Calculations on Ba2Se3S (No. 1) (T/K = 300) with r2SCAN+rVV10 yield a cubic forces at classical thermal displacements percent of harmonic of 26, a four phonon percent of heat carrying phonons scattering of 10 and a tunnelling percent of conductivity of 6. With r2SCAN, we obtain for Zr2RuPdSb2 (I-42d) (at 600 K) a cubic forces at classical thermal displacements percent of harmonic of 18, a four phonon percent of heat carrying phonons scattering of 8 and a tunnelling percent of conductivity of 6. With r2SCAN+SOC, we obtain for hole carriers in SrLa2Se4 (No. 122) a highest power factor over relaxation time (300 K) of 11 ×10¹⁰ W/(m K² s), a highest power factor over relaxation time (600 K) of 27 ×10¹⁰ W/(m K² s) and a highest power factor over relaxation time (900 K) of 37 ×10¹⁰ W/(m K² s). With r2SCAN+U, we obtain for MnGe2F6 (No. 14) (T/K = 300) a frequency below which heat is carried in 100 nm grains (50%) of 38 cm-1 and a frequency below which heat is carried in 100 nm grains (90%) of 269 cm-1. Calculations on Sr2BiVO6 (Cmc21) with r2SCAN (remark: signs depend on the cell's orientation) yield an ions' part of the Pockels coefficient (r13) of 1.66 pm/V, an ions' part of the Pockels coefficient (r23) of 0.91 pm/V, an ions' part of the Pockels coefficient (r42) of 0.74 pm/V, an ions' part of the Pockels coefficient (r51) of 0.36 pm/V and an ions' part of the Pockels coefficient (r33) of 0.32 pm/V. With r2SCAN+U and HSE06, we obtain for SrFe(CO3)2 (P-1) an electronic permittivity of 2.79, an ionic permittivity of 7.29, a refractive index of 1.67, a birefringence of 0.195, a reflectance below the gap of 0.063 and an electronic polarisability of 10.6 Å³ per formula unit. With r2SCAN, we obtain for pseudowollastonite-type strontium metagermanate (remark: without LO-TO splitting) a highest zone-center phonon of 895 cm-1. With r2SCAN, we obtain for BaAl2Ti2O8 (No. 147) (remark: without LO-TO splitting) a highest zone-center phonon of 1013 cm-1.